Task: estimate the Boltzmann equation in r2SCAN, with Te's mass set to 32.1 result for ordered CuBTe₁.₅Se₀.₅ [C2] (temperature: 300, mass of: Te, mass: 32.1).
Answer: wave-like tunneling fraction of the lattice thermal conductivity at 300 K from the Boltzmann transport equation in r2SCAN with the mass of one element altered 1.39 %, four-phonon scattering fraction for heat-carrying modes at 300 K from the Boltzmann transport equation with r2SCAN and an altered atomic mass for one element 6.2 %, phonon mean free path at 50% cumulative lattice thermal conductivity at 300 K (BTE, r2SCAN, one element's mass changed) 183.2 nm, r2SCAN phonon thermal conductivity in the a direction at 300 K from Boltzmann transport theory with one element's mass artificially altered 7.73 W/(m K), b-axis lattice thermal conductivity at 300 K (BTE, r2SCAN) with the atomic mass of one element changed 7.03 W/(m K) and phonon thermal conductivity in the c direction at 300 K from the BTE with r2SCAN force constants and one element assigned a different mass 8.34 W/(m K)

Q: What does Boltzmann equation in r2SCAN, with Sr's mass set to 137.3 give for SrY2S4 [Pnma] (temperature: 300, mass of: Sr, mass: 137.3)?
A: The wave-like tunneling fraction of the lattice thermal conductivity at 300 K from the Boltzmann transport equation in r2SCAN with the mass of one element altered is 9.40 %, the four-phonon scattering fraction for heat-carrying modes at 300 K from the Boltzmann transport equation with r2SCAN and an altered atomic mass for one element is 9.3 %, the phonon mean free path at 50% cumulative lattice thermal conductivity at 300 K (BTE, r2SCAN, one element's mass changed) is 23.2 nm, the r2SCAN phonon thermal conductivity in the a direction at 300 K from Boltzmann transport theory with one element's mass artificially altered is 1.41 W/(m K), the b-axis lattice thermal conductivity at 300 K (BTE, r2SCAN) with the atomic mass of one element changed is 3.50 W/(m K) and the phonon thermal conductivity in the c direction at 300 K from the BTE with r2SCAN force constants and one element assigned a different mass is 1.74 W/(m K).

Task: estimate the Boltzmann equation in r2SCAN, with Sr's mass set to 40.1 result for orthorhombic perovskite strontium stannate [Pnma] (temperature: 300, mass of: Sr, mass: 40.1).
Answer: wave-like tunneling fraction of the lattice thermal conductivity at 300 K from the Boltzmann transport equation in r2SCAN with the mass of one element altered 10.59 %, four-phonon scattering fraction for heat-carrying modes at 300 K from the Boltzmann transport equation with r2SCAN and an altered atomic mass for one element 12.1 %, phonon mean free path at 50% cumulative lattice thermal conductivity at 300 K (BTE, r2SCAN, one element's mass changed) 22.5 nm, r2SCAN phonon thermal conductivity in the a direction at 300 K from Boltzmann transport theory with one element's mass artificially altered 5.65 W/(m K), b-axis lattice thermal conductivity at 300 K (BTE, r2SCAN) with the atomic mass of one element changed 5.67 W/(m K) and phonon thermal conductivity in the c direction at 300 K from the BTE with r2SCAN force constants and one element assigned a different mass 5.68 W/(m K)

Task: estimate the Boltzmann equation in r2SCAN, with Al's mass set to 92.3 result for chalcopyrite silver aluminum telluride (temperature: 300, grain: 50, mass of: Al, mass: 92.3).
Answer: wave-like tunneling fraction of the lattice thermal conductivity at 300 K from the Boltzmann transport equation in r2SCAN with the mass of one element altered 4.39 %, four-phonon scattering fraction for heat-carrying modes at 300 K from the Boltzmann transport equation with r2SCAN and an altered atomic mass for one element 23.1 %, phonon mean free path at 50% cumulative lattice thermal conductivity at 300 K (BTE, r2SCAN, one element's mass changed) 96.4 nm, r2SCAN phonon thermal conductivity in the a direction at 300 K from Boltzmann transport theory with one element's mass artificially altered 1.85 W/(m K), b-axis lattice thermal conductivity at 300 K (BTE, r2SCAN) with the atomic mass of one element changed 1.85 W/(m K) and phonon thermal conductivity in the c direction at 300 K from the BTE with r2SCAN force constants and one element assigned a different mass 1.87 W/(m K)

Task: estimate the Boltzmann equation in r2SCAN, with Pb's mass set to 75 result for PbBAsO5 [P31] (temperature: 300, mass of: Pb, mass: 75.0).
Answer: wave-like tunneling fraction of the lattice thermal conductivity at 300 K from the Boltzmann transport equation in r2SCAN with the mass of one element altered 43.63 %, four-phonon scattering fraction for heat-carrying modes at 300 K from the Boltzmann transport equation with r2SCAN and an altered atomic mass for one element 23.2 %, phonon mean free path at 50% cumulative lattice thermal conductivity at 300 K (BTE, r2SCAN, one element's mass changed) 2.2 nm, r2SCAN phonon thermal conductivity in the a direction at 300 K from Boltzmann transport theory with one element's mass artificially altered 0.77 W/(m K), b-axis lattice thermal conductivity at 300 K (BTE, r2SCAN) with the atomic mass of one element changed 0.77 W/(m K) and phonon thermal conductivity in the c direction at 300 K from the BTE with r2SCAN force constants and one element assigned a different mass 2.28 W/(m K)

Q: What does Boltzmann equation in r2SCAN, with O's mass set to 127.6 give for ditellurium pentoxide [P2₁] (temperature: 300, mass of: O, mass: 127.6)?
A: The wave-like tunneling fraction of the lattice thermal conductivity at 300 K from the Boltzmann transport equation in r2SCAN with the mass of one element altered is 6.78 %, the four-phonon scattering fraction for heat-carrying modes at 300 K from the Boltzmann transport equation with r2SCAN and an altered atomic mass for one element is 8.8 %, the phonon mean free path at 50% cumulative lattice thermal conductivity at 300 K (BTE, r2SCAN, one element's mass changed) is 12.8 nm, the r2SCAN phonon thermal conductivity in the a direction at 300 K from Boltzmann transport theory with one element's mass artificially altered is 3.57 W/(m K), the b-axis lattice thermal conductivity at 300 K (BTE, r2SCAN) with the atomic mass of one element changed is 4.27 W/(m K) and the phonon thermal conductivity in the c direction at 300 K from the BTE with r2SCAN force constants and one element assigned a different mass is 1.66 W/(m K).

Q: What does Boltzmann equation in r2SCAN+rVV10, with K's mass set to 85.5 give for K3AuSn4 [Pmmn] (temperature: 300, mass of: K, mass: 85.5)?
A: The wave-like tunneling fraction of the lattice thermal conductivity at 300 K from the Boltzmann transport equation in r2SCAN with the mass of one element altered is 15.04 %, the four-phonon scattering fraction for heat-carrying modes at 300 K from the Boltzmann transport equation with r2SCAN and an altered atomic mass for one element is 17.5 %, the phonon mean free path at 50% cumulative lattice thermal conductivity at 300 K (BTE, r2SCAN, one element's mass changed) is 12.6 nm, the r2SCAN phonon thermal conductivity in the a direction at 300 K from Boltzmann transport theory with one element's mass artificially altered is 0.37 W/(m K), the b-axis lattice thermal conductivity at 300 K (BTE, r2SCAN) with the atomic mass of one element changed is 0.34 W/(m K) and the phonon thermal conductivity in the c direction at 300 K from the BTE with r2SCAN force constants and one element assigned a different mass is 0.78 W/(m K).

Task: estimate the Boltzmann equation in r2SCAN, with Al's mass set to 63.5 result for chalcopyrite copper aluminum disulfide (temperature: 300, mass of: Al, mass: 63.5).
Answer: wave-like tunneling fraction of the lattice thermal conductivity at 300 K from the Boltzmann transport equation in r2SCAN with the mass of one element altered 2.00 %, four-phonon scattering fraction for heat-carrying modes at 300 K from the Boltzmann transport equation with r2SCAN and an altered atomic mass for one element 14.0 %, phonon mean free path at 50% cumulative lattice thermal conductivity at 300 K (BTE, r2SCAN, one element's mass changed) 197.7 nm, r2SCAN phonon thermal conductivity in the a direction at 300 K from Boltzmann transport theory with one element's mass artificially altered 9.16 W/(m K), b-axis lattice thermal conductivity at 300 K (BTE, r2SCAN) with the atomic mass of one element changed 9.16 W/(m K) and phonon thermal conductivity in the c direction at 300 K from the BTE with r2SCAN force constants and one element assigned a different mass 9.53 W/(m K)